First-principles data

Task: estimate the rev-vdW-DF2 result for YZrBi in P4/nmm (remark: doubtful: it includes the strain energy of another functional's geometry).
Answer: ΔH_f -0.61 eV atom⁻¹

Q: What does N12 give for the (100) surface of YCuBi₂ in P4/nmm (4.5 Å thick layer)?
A: The electron work function is 3.66 eV.

Task: estimate the r²SCAN result for a lead substitutional on niobium in ilmenite-type lithium niobate (1 out of 8).
Answer: net μ_spin per cell 1 Bohr magnetons and largest local spin magnetic moment μ_spin 0.162 Bohr magnetons

Task: estimate the r²SCAN result for Ga substituting for Si (next to 1 Ge and 3 Si) in Ge2Si3 in I41 (1 in 24) (remark: doubtful).
Answer: substitution energy E_sub 0.48 eV

Q: What does HSE06 give for Co₃NiSe₇S in Cm?
A: The computed VBM–CBM gap is 0.00 eV.

Q: What does MACE-MPA-0 (machine-learned potential) give for BaCuCrTe3 in P21/m?
A: The lowest zone-center optical phonon frequency (negative if imaginary) is 35.05 cm^-1.

Q: What does HSE06 give for a neutral Ni vacancy (site 4 of 5) in Mn3FeNi12 in Cmmm (32-atom cell)?
A: The DOS within ~0.4 eV of E_F is 0.221 states/eV per atom, the spin polarisation near the Fermi level is -11.26 %, the net μ_spin per cell is 46.97 Bohr magnetons and the largest local spin magnetic moment μ_spin is 3.973 Bohr magnetons.

Q: What does LDA give for neutral oxygen in an interstitial position in VMo₅Ge₂ in P4̄m2 (32-atom simulation cell, with respect to the elemental phases) (remark: doubtful: it includes the strain energy of another functional's geometry)?
A: The formation enthalpy is -0.13 eV.

Task: estimate the mBEEF result for ordered W₀.₅Mo₁.₅C in P2.
Answer: DOS within ~0.4 eV of E_F 0.530 states/eV per atom

Q: What does optB88-vdW give for the (010) surface of VGaO₃ in Cmcm (18.1 Å thick layer) (remark: not the ground state)?
A: The computed VBM–CBM gap is 0.00 eV.

Q: What does LDA give for Cd₅ZnS₅Te in Cm (remark: doubtful: it includes the strain energy of another functional's geometry)?
A: The ΔH_f is -0.61 eV atom⁻¹.

Q: What does r²SCAN give for InGa₃Al₂As₂Sb₄ in P1?
A: The threshold energy for strong absorption (10 per micrometer) is 1.815 eV, the R(589 nm) is 41.22 %, the index of refraction at 589 nm is 4.365, the optical extinction coefficient at a wavelength of 589 nm is 0.958, the index of refraction at 193 nm is 0.942 and the optical extinction coefficient at a wavelength of 193 nm is 2.454.